crystal	symmetry	method	density [g/cm³]	formation energy ΔEcp relative to the most competing phases [meV atom⁻¹]	atomisation energy per atom [eV atom⁻¹]	density of states at the Fermi energy [per eV per atom]	experimental value
TiSc7B16	#191	r2SCAN	3.76	9	6.40	0.27	-
tetragonal Fe3B	I-4	r2SCAN	7.50	38	5.19	0.50	density = 7.3 g/cm³ (tetragonal)